{"compound": "ZnSc2Se2Te2", "space_group": "C2, #5", "method": "PBE", "calculated minimum direct band gap [eV]": 1.399}
{"compound": "Ca3WO6", "space_group": "R-3", "system": "at 8 GPa", "method": "AM05", "calculated minimum direct band gap [eV]": 3.469}
{"compound": "zinc-blende GaN", "space_group": "F-43m", "method": "HSE06", "calculated minimum direct band gap [eV]": 3.042, "observed": "band gap 3.3 eV (cubic)"}
{"compound": "ZrSnO4", "space_group": "P-3m1, #164", "method": "HSE06@PBE", "calculated minimum direct band gap [eV]": 3.726}
{"compound": "Cu2O", "space_group": "Pn-3m", "method": "GW (G0W0@PBE)", "calculated minimum direct band gap [eV]": 1.327, "observed": "band gap 2.17 eV (cuprite)"}
{"compound": "calcite-type aluminum orthoborate", "space_group": "R-3c, #167", "method": "PBEsol+U", "calculated minimum direct band gap [eV]": 5.821}
{"compound": "BaFe2TiO6", "space_group": "R3, #146", "system": "in the BaFe2HfO6 lattice", "method": "HSE06", "calculated minimum direct band gap [eV]": 3.143, "highest spin moment of any atom [Bohr magnetons]": 4.122}
{"compound": "vacancy-ordered double perovskite rubidium hexabromostannate", "system": "(001) in-plane biaxial strain of -2.25%", "method": "HSE06@PBE", "calculated minimum direct band gap [eV]": 2.124}